DFT results

At the r²SCAN+rVV10 level, the reaction Mo(MeCp)(CO)2(NO) → Mo(MeCp)(CO)(NO)* + CO (Mo(MeCp)(CO)2(NO) = dicarbonyl(methylcyclopentadienyl)(nitrosyl)molybdenum) at a full inhibitor layer of (dimethylamino)trimethylsilane (bound by SiMe3(NMe2) + H* → SiC3H9* + C2H7N; 2.7 per nm²), less one molecule per cell, on amorphous Al2O3 with 7.2 OH/nm² (1.11 nm² cell) (remark: not checked against measurements; from a constrained structure, not a true saddle; one patch of a glass that a learned potential made; the slab has a lower form; the true top may be higher) shows a transition-state energy referenced to the reactants at infinite separation of -0.10 eV, an activation barrier from the adsorbed state of 0.76 eV and an inhibitor-induced shift in transition-state energy (inhibited minus uninhibited surface, each at its best site) of -0.20 eV.
According to HSE06, O-site F (FO) in C-type scandium(III) oxide (in its lowest form at each charge) (remark: not checked against measurements) has a change in defect formation energy at -1.5% volumetric strain under hydrostatic deformation, charge state -1, Fermi level at the VBM of 122 meV, a change in defect formation energy at +1.5% volumetric strain under hydrostatic deformation, charge state -1, Fermi level at the VBM of -125 meV, a formation energy relative to the unstrained crystal at -2% biaxial strain in the (001) plane, most stable orientation, defect charge -1, Fermi energy at the valence band edge of 97 meV, a formation energy relative to the unstrained crystal at +2% biaxial strain in the (001) plane, most stable orientation, defect charge -1, Fermi energy at the valence band edge of -300 meV, a formation energy at -1% strain under [110] uniaxial stress relative to the unstrained crystal, charge state -1, energetically most favourable orientation, Fermi level at the valence band maximum of -4 meV and a formation energy at +1% strain under [110] uniaxial stress relative to the unstrained crystal, charge state -1, energetically most favourable orientation, Fermi level at the valence band maximum of -74 meV.